Simulation summary

Crystal & Space group & System & Method & Remark & Result \\
\hline
IrRu & Cm, No. 8 & gold on the ruthenium site (AuRu) (site 5 of 5), 1 in 15 & LDA & - & near-Fermi-level density of states (DOS, window half-width ≈ 0.4 eV) 0.976 states/eV per atom \\
VMnCoS4 & Cm, No. 8 & - & r²SCAN & doubtful & near-Fermi-level density of states (DOS, window half-width ≈ 0.4 eV) 0.459 states/eV per atom; spin polarisation in the vicinity of the Fermi level 7.20 %; Hill shear modulus 37.26 GPa; modulus of elasticity (Hill average) 93.05 GPa; maximum zone-centre vibrational frequency of the computational cell 379.3 cm-1; maximum site-projected spin moment 2.995 Bohr magnetons \\
Rh9La3B2Ge & P-3m1, No. 164 & neutral boron vacancy (VB), 30-atom cell & PBEsol & - & near-Fermi-level density of states (DOS, window half-width ≈ 0.4 eV) 0.712 states/eV per atom \\
GaV2C & P63/mmc, No. 194 & chlorine on the carbon site (Cl(C)), 1 in 8 & HSE06 & - & near-Fermi-level density of states (DOS, window half-width ≈ 0.4 eV) 0.412 states/eV per atom \\
CuAg2Mg & I-4m2, No. 119 & neutral silver antisite on the magnesium site (AgMg), 36-atom cell & HSE06 & - & near-Fermi-level density of states (DOS, window half-width ≈ 0.4 eV) 0.241 states/eV per atom \\
yuanjiangite (SnAu) & - & - & GAM & - & near-Fermi-level density of states (DOS, window half-width ≈ 0.4 eV) 0.338 states/eV per atom \\
NiRhScSi3 & C2/m, No. 12 & tin on the silicon site (SnSi) (3-fold site), 1 in 24 & r²SCAN & - & near-Fermi-level density of states (DOS, window half-width ≈ 0.4 eV) 0.350 states/eV per atom \\
Ti4Nb3Pd & Pmmm & neutral Pd vacancy, 32-atom cell & HSEsol & - & near-Fermi-level density of states (DOS, window half-width ≈ 0.4 eV) 1.157 states/eV per atom \\
FeYb2S4 & I41/amd, No. 141 & aluminum on the iron site (AlFe), 1 in 4 & PBEsol & - & near-Fermi-level density of states (DOS, window half-width ≈ 0.4 eV) 3.066 states/eV per atom; spin polarisation in the vicinity of the Fermi level 34.07 %; net spin magnetic moment per cell 10.95 Bohr magnetons; maximum site-projected spin moment 3.299 Bohr magnetons \\
Pd3IrNb4Si4 & Pm, No. 6 & aluminum on the silicon site (AlSi) (site 4 of 4), 1 in 8 & optB88-vdW & - & near-Fermi-level density of states (DOS, window half-width ≈ 0.4 eV) 0.524 states/eV per atom \\
CoFe7 & Pmmm, No. 47 & aluminum on the cobalt site (AlCo), 1 in 4 & r²SCAN & - & near-Fermi-level density of states (DOS, window half-width ≈ 0.4 eV) 0.578 states/eV per atom; spin polarisation in the vicinity of the Fermi level -36.57 %; net spin magnetic moment per cell 76.44 Bohr magnetons; maximum site-projected spin moment 2.679 Bohr magnetons \\
AuMn2S4 & Fd-3m, No. 227 & bismuth on the gold site (BiAu), 1 in 4 & LDA & - & near-Fermi-level density of states (DOS, window half-width ≈ 0.4 eV) 0.691 states/eV per atom; spin polarisation in the vicinity of the Fermi level -62.25 %; net spin magnetic moment per cell 17.97 Bohr magnetons; maximum site-projected spin moment 2.204 Bohr magnetons \\
Hf3NbCN2 & I4mm & Si substituting for C, 1 in 5 & SCAN+rVV10 & - & near-Fermi-level density of states (DOS, window half-width ≈ 0.4 eV) 0.425 states/eV per atom \\
AlRu4Nb2Ti & R-3m, No. 166 & - & HSE06 & - & near-Fermi-level density of states (DOS, window half-width ≈ 0.4 eV) 0.292 states/eV per atom \\
HfScN & P3m1, No. 156 & neutral scandium vacancy (VSc), 27-atom cell & PBEsol & - & near-Fermi-level density of states (DOS, window half-width ≈ 0.4 eV) 0.724 states/eV per atom \\
MoSnO4 & I41md, No. 109 & - & PBEsol & not the ground state & near-Fermi-level density of states (DOS, window half-width ≈ 0.4 eV) 0.290 states/eV per atom; spin polarisation in the vicinity of the Fermi level 29.67 %; Hill shear modulus 90.20 GPa; modulus of elasticity (Hill average) 237.7 GPa; elastic stiffness constant C11 423.4 GPa; elastic stiffness constant C12 28.34 GPa \\
V2SrBa3O8 & Amm2, No. 38 & - & vdW-DF & - & near-Fermi-level density of states (DOS, window half-width ≈ 0.4 eV) 0.348 states/eV per atom; spin polarisation in the vicinity of the Fermi level 83.95 % \\
Bi2Zr6As & P31m, No. 157 & phosphorus on the bismuth site (PBi), 1 in 6 & PBEsol & - & near-Fermi-level density of states (DOS, window half-width ≈ 0.4 eV) 0.780 states/eV per atom \\
Al3ZnBa & I4mm, No. 107 & neutral zinc vacancy (VZn), 45-atom cell & r²SCAN & - & near-Fermi-level density of states (DOS, window half-width ≈ 0.4 eV) 0.347 states/eV per atom \\
Nb3TaC4 & Pm-3m, No. 221 & vanadium on the tantalum site, 1 in 4 & PBEsol & - & near-Fermi-level density of states (DOS, window half-width ≈ 0.4 eV) 0.368 states/eV per atom \\
BiLa7Sb2N2 & I4/mmm, No. 139 & fluorine on the nitrogen site (FN), 10% F & HSE06 & - & near-Fermi-level density of states (DOS, window half-width ≈ 0.4 eV) 0.629 states/eV per atom \\
SnBa5Ge2 & Fmmm, No. 69 & rubidium on the barium site (RbBa) (14-fold site), 1 in 20 & BEEF-vdW & - & near-Fermi-level density of states (DOS, window half-width ≈ 0.4 eV) 0.668 states/eV per atom \\
AuZrGe2 & P4/nmm, No. 129 & - & r2SCAN+D3(BJ) & - & near-Fermi-level density of states (DOS, window half-width ≈ 0.4 eV) 0.412 states/eV per atom \\
CoFeB2 & Amm2, No. 38 & under +2% of biaxial strain in the (100) plane (on the ordered crystal's own axes) & BLYP & - & near-Fermi-level density of states (DOS, window half-width ≈ 0.4 eV) 0.717 states/eV per atom; spin polarisation in the vicinity of the Fermi level -19.45 %; maximum site-projected spin moment 0.998 Bohr magnetons \\
Ag4LaCa2Ba & R-3m, No. 166 & neutral lanthanum antisite on the silver site (LaAg) (next to 6 Ag, 3 Ba, 4 Ca and 1 La), 32-atom cell & PBEsol & - & near-Fermi-level density of states (DOS, window half-width ≈ 0.4 eV) 0.745 states/eV per atom \\
Hf4AlGe7 & C2 & neutral Ge-on-Al antisite, 48-atom cell & PBEsol & - & near-Fermi-level density of states (DOS, window half-width ≈ 0.4 eV) 0.228 states/eV per atom \\
Pt6Pd2B & Fm-3m & Zn substituting for Pt, 1 in 24 & r²SCAN & - & near-Fermi-level density of states (DOS, window half-width ≈ 0.4 eV) 1.072 states/eV per atom \\
Ni4RhSc & F-43m, No. 216 & copper on the nickel site (CuNi), 1 in 16 & HSE06 & doubtful: the cells may be in different spin or electronic states, so their differences needn't come from the stated change & near-Fermi-level density of states (DOS, window half-width ≈ 0.4 eV) 0.413 states/eV per atom; spin polarisation in the vicinity of the Fermi level -40.81 %; net spin magnetic moment per cell 12.67 Bohr magnetons; maximum site-projected spin moment 0.955 Bohr magnetons \\
LaCu2Si2 & Fmmm & - & HSE06 & - & near-Fermi-level density of states (DOS, window half-width ≈ 0.4 eV) 0.220 states/eV per atom; Hill shear modulus 76.12 GPa; modulus of elasticity (Hill average) 185.0 GPa; Poisson's ratio (Voigt–Reuss–Hill average) 0.215; polycrystalline longitudinal sound velocity 5.798 km s⁻¹; transverse sound velocity vt of the polycrystalline aggregate 3.493 km s⁻¹ \\
GaCuTa4 & P4/mcc, No. 124 & - & r²SCAN & - & near-Fermi-level density of states (DOS, window half-width ≈ 0.4 eV) 0.687 states/eV per atom \\
AgAl & P3m1 & Zn substituting for Al (site 1 of 3), 16.7% Zn & WC & - & near-Fermi-level density of states (DOS, window half-width ≈ 0.4 eV) 0.318 states/eV per atom \\
Pt2RhMg3 & P-3m1, No. 164 & calcium on the magnesium site (CaMg) (next to 4 Pt and 4 Rh), 1 in 24 & LDA & - & near-Fermi-level density of states (DOS, window half-width ≈ 0.4 eV) 0.254 states/eV per atom \\